Computed values

a-SiO2 surface at a coverage of 4.1 F nm⁻², etch step (*O)SiF3 + CF4(g) → *OCF3 + SiF4(g) (CF4 breaking the last Si-O back bond; once the site has reacted with 1 HF), at the Si that starts bonded to F at 1.56, F at 1.57, F at 1.57 and O at 1.61 Å, whose 1.61 Å bond breaks, 1.45 nm² cell; HSE06-D3(BJ)//r2SCAN+rVV10 (remark: one edge is a state of the slab's back; one patch of a glass that a learned potential made; one site of one small amorphous model; the surface is metastable, as it has a lower form); calculated thin-slab energy gap before the reaction step, taking surface states into account 7.63 eV; pre-reaction highest occupied energy level of the slab with respect to vacuum -9.85 eV; lowest unoccupied level of the slab relative to the vacuum level before reaction -2.22 eV; calculated thin-slab band gap including surface states at the transition state 4.14 eV; calculated post-step slab gap (thin slab, incl. surface states, free of gaseous products) 7.64 eV; slab HOMO energy vs. vacuum after reaction, with any gas-phase product removed -9.84 eV
Ga2O3 in the amorphous phase, O atom (of a hydroxyl; neighbours Ga at 1.90 Å (which has 4 O), Ga at 2.15 Å (5 O); H at 0.970 Å; 0.97 Å from the defect) at interstitial H (charge +1; as a hydroxyl; nearest metals Ga at 2.4 Å, Ga at 2.6 Å, Ga at 2.6 Å, Ga at 3.1 Å and Ga at 3.4 Å), 1 eV broadening, energy scale calibrated to ZnO's measured peak; r2SCAN with half a core hole (remark: such values missed their lab check; a learned potential made the glass; includes a lasting rearrangement of the glass); onset energy of the oxygen K-edge NEXAFS spectrum at the 0.25 Mb level 534.66 eV; center of gravity of the O K-edge absorption from 528 to 548 eV 540.31 eV; O K-edge NEXAFS peak position (1st of 2) 537.0 eV; O K-edge photoabsorption peak location (no. 2 of 2) 540.9 eV
amorphous HfO2 with 6.7 OH per nm², reaction O-H* + MoCl5 → O-MoCl4* + HCl at a full inhibitor layer of acetic acid (bound by AcOH + OH* → C2H3O2* + H2O; 6.7 per nm²), less one molecule per cell,, 1.19 nm² cell; HSE06-D3(BJ)//r2SCAN+rVV10 (remark: not checked against measurements; a surface atom is drawn up, over an unknown barrier; from a constrained structure, not a true saddle; one patch of a glass that a learned potential made); E_TS − E(separated reactants) 1.56 eV; activation barrier from the adsorbed state 3.07 eV; ΔE‡ shift of the TS level by the inhibitor (inhibited − uninhibited, best site on each) 3.92 eV
gaseous SiS2, name: silicon disulfide; B2GP-PLYP-D3(BJ)//ωB97X-D3(BJ); vertical IP 10.32 eV; adiabatic IE 10.23 eV
indium gallium oxide (amorphous, 1 In per 2 Ga), Ga atom (bonded to 4 O; to 5 O without the defect; 2.21 Å from the defect) at an O vacancy holding one H (charge +1; as H on metal; the missing O was bonded to 2 In and 2 Ga; nearest metals Ga at 1.8 Å, Ga at 2.2 Å, In at 2.3 Å, In at 2.7 Å and Ga at 3.5 Å); r2SCAN (remark: such values missed their lab check; a learned potential made the glass; includes a lasting rearrangement of the glass; the sign means little, as η is near 1); ⁷¹Ga quadrupolar coupling constant C_Q 13.8 MHz; asymmetry η_Q of the quadrupole coupling tensor 0.93
Al2SiO5 glass, one Ar atom, at one cell's lowest site, centred 2.56 Å from the nearest atom of the undisturbed glass, closest contact Ar to O 2.73 Å; PBE0-D3(BJ) on r2SCAN+rVV10 geometries (remark: not checked against measurements; a learned potential made the glass); incorporation energy relative to the isolated gas species (negative if bound) 0.20 eV
a-InGaZnO4 (cooling rate 270 K/ps), metal atom (of those within 4 Å) whose 1s level changes most at an O vacancy (charge +2); HSE06 on r2SCAN geometries (remark: such values missed their lab check; a learned potential made the glass; most sites include a lasting rearrangement of the glass); absolute ⁶⁷Zn C_Q (mean of 11 sites where that metal is Zn) 41.8 MHz; ⁶⁷Zn NMR quadrupolar coupling magnitude abs(C_Q), lowest of 11 Zn sites 15.4 MHz; maximum magnitude of the ⁶⁷Zn quadrupolar coupling constant C_Q over 11 sites where that atom is Zn 60.0 MHz; 1σ spread in the magnitude of C_Q(⁶⁷Zn) across 11 Zn sites 13.7 MHz; size of the quadrupole coupling C_Q of ⁶⁷Zn (mean over the 5 sites where it's bonded to 3 O) 53.3 MHz; size of the quadrupole coupling C_Q of ⁶⁷Zn (mean over the 6 sites where it's bonded to 4 O) 32.2 MHz
Mo(110) surface with a 1/2 ML (2×1) oxygen overlayer in threefold sites, surface Mo atom (bonded to 2 O and 10 Mo, and to N of the adsorbate; 1.0 Å below the adsorbate-free surface's top heavy atom) beside intact adsorbed NO, coverage 0.89 per nm²; PBEsol ΔSCF on r2SCAN+rVV10 geometries (remark: a bond of the surface opens); BE(Mo 3d5/2) relative to the Fermi edge with single-line experimental calibration 228.46 eV; ΔE_B(Mo 3d5/2) relative to the substrate line 0.56 eV
clean Ru(0001) surface, Cl atom (in Cl3Hf; bonded to Hf, and to Ru of the surface; one of 2 alike) of the adsorbed product of the step HfCl4 → HfCl3* + Cl*, coverage 0.99 per nm²; r2SCAN+rVV10 (remark: the product may have lower forms); bond length d(Cl-Hf) 2.41 Å; bond length between adsorbate Cl and surface Ru 2.53 Å; vertical offset Δz from the highest non-H atom of the pre-adsorption surface 2.6 Å
indium zinc oxide (amorphous, 1 In per 1 Zn), In atom (neighbours O at 2.05, 2.07, 2.09 and 2.10 Å; nearest metal Zn at 3.12 Å; 2.29 Å from the defect) at an O vacancy (charge +2; the missing O was bonded to 2 In and 2 Zn; nearest metals Zn at 2.1 Å, In at 2.3 Å, In at 2.5 Å, Zn at 3.0 Å and Zn at 3.1 Å); LAK on r2SCAN geometries (remark: such values missed their lab check, which had only other elements; a learned potential made the glass); ¹¹⁵In quadrupole coupling C_Q (eQV_zz/h) 236 MHz; asymmetry η_Q of the quadrupole coupling tensor 0.60
gaseous Ge(OH)4, name: tetrahydroxygermane; ωB97M-V//ωB97X-D3(BJ); energy of the optimised cation relative to the vertically ionised molecule -0.97 eV
the aqueous equilibrium [Y(NH3)(H2O)7]³⁺ ⇌ [Y(NH3)(OH)(H2O)6]²⁺ + H⁺; PBE0-D3(BJ)/SMD//B3LYP-D4 with no outer waters and a literature proton hydration energy (remark: the same calculation in ωB97M-V/SMD missed its lab check; the method's mean absolute error on like measurements is 4.1 log units); acid ionization constant (pK_a) at 25 °C 9.8
otherwise H-terminated Si(110), reaction GeH4(g) → GeH3* + H* (dissociative adsorption) at two bonded surface atoms (bare Si and bare Si), 1.25 nm² cell; HSE06-D3(BJ)//r2SCAN+rVV10 with a ωB97M-V cluster correction (remark: r2SCAN+rVV10 missed its lab check on barriers); activation energy from the adsorbed state 0.55 eV; saddle-point energy relative to the separated reactants 0.13 eV; reverse barrier 2.66 eV; effective energy barrier (largest climb from any state to any later state on the path) 0.55 eV
a vacancy of S in free-standing monolayer WSSe (Janus 2H); HSE06 (remark: not checked against measurements); neutral formation energy referenced to α-S 3.31 eV
surface-fluorinated α-Al2O3(0001), 15.3 F nm⁻², reaction Al* + 3 F* + H2(g) → Al vacancy + AlHF2(g) + HF(g) at a top Al atom (originally bonded to 3 O and 3 F), 1.37 nm² cell; ωB97M-V//r2SCAN+rVV10 (remark: r2SCAN+rVV10 missed its lab check on which materials etch); energy of the overall reaction per atom removed 6.18 eV
Rh(cyclo[CCHCHCHCH])(CH2CHCHCH2) adsorbed on Rh(111); RPBE//rev-vdW-DF2 (remark: the same calculation in rev-vdW-DF2 missed its lab check); formation energy referenced to solid Rh and gas-phase CH4 and H2 10.99 eV
Se_Sn in free-standing monolayer 1T-SnSe2; dielectric-dependent range-separated hybrid r2SCAN (remark: the defect holds the carrier little better than the perfect sheet does; an unsure charge correction; a charge is only barely stable; such values missed their lab check); (+2/0) level relative to the valence band maximum 0.34 eV; (+2/0) level's depth below the conduction band minimum 2.02 eV; ε(+2/0) vs. vacuum -6.70 eV
SiO2 on Si(001) under 1.5% biaxial tension, Si dangling bond (backed by three Si, a model of the Pb1 centre) near the interface, 1.1 Å into the Si from interface 1, Fermi level at the VBM of Si, against H2 molecules; HSE06 (remark: one site in one model; not checked against measurements); defect formation energy from the H-passivated site, charge state +1 1.05 eV; defect formation energy from the H-passivated site, charge state 0 1.08 eV; defect formation energy from the H-passivated site, charge state -1 2.10 eV
dissociative ionization of gaseous HfCl4(NH3) by electron impact to give HfCl4 + NH3⁺ + 2 e⁻; PBE0-D3(BJ)//ωB97X-D3(BJ) (remark: not checked against measurements); thermodynamic threshold energy at 0 K 10.97 eV
layered hexagonal (held flat) AlN with Zn on 16.7% of the cation sites and V on 8.33% of the cation sites, stress-free, one quasi-random Al36Zn8V4N48 cell; HSE06 on r2SCAN+rVV10 geometries (remark: not checked against measurements); valence band offset relative to the wurtzite phase (anion-aligned) 0.59 eV; ΔE_c relative to wurtzite (anion-aligned) -0.45 eV
SF6 adsorbed on the hydroxylated anatase TiO2 (001) surface (4.7 terminal OH nm⁻²), coverage 0.78 per nm², intact; ωB97M-V//r2SCAN+rVV10 (remark: not checked against measurements; the real surface's reconstruction is left out); adsorption energy E_ads (negative = exothermic) -0.31 eV
layered hexagonal (held flat) Al0.67Sc0.33N with Ti on 2.08% of the cation sites and C on 2.08% of the anion sites, stress-free, one quasi-random Al31Sc16TiCN47 cell; HSE06 on r2SCAN+rVV10 geometries (remark: this method missed its lab check); calculated band-gap energy (counting any defect levels) 2.35 eV
freestanding Hf0.5Zr0.5O2 membrane with (011) faces and 8 cation layers, derived from the polar oIII polymorph (Pca2_1), polar axis c, Hf and Zr in alternate planes, with 1 × (NH2⁻ added on the positive face and H⁺ added on the negative face) per 37 Å² cell; r2SCAN+rVV10 (remark: not checked against measurements); average bond length in cation layer 1 from the positive polar surface 2.096 Å; average bond length in cation layer 2 from the positive polar surface 2.136 Å; average bond length in cation layer 3 from the positive polar surface 2.144 Å; average bond length in cation layer 4 from the positive polar surface 2.140 Å; average bond length in cation layer 5 from the positive polar surface 2.139 Å; average bond length in cation layer 6 from the positive polar surface 2.137 Å
pristine TiN(100), surface Ti atom (bonded to 5 N, and to F of the adsorbate; 0.1 Å below the adsorbate-free surface's top heavy atom; one of 2 alike) beside intact adsorbed BF3, coverage 0.86 per nm²; PBEsol ΔSCF on r2SCAN+rVV10 geometries (remark: its lab check passed, but had no case like this); ΔE_B(Ti 2p3/2) relative to the substrate line 0.11 eV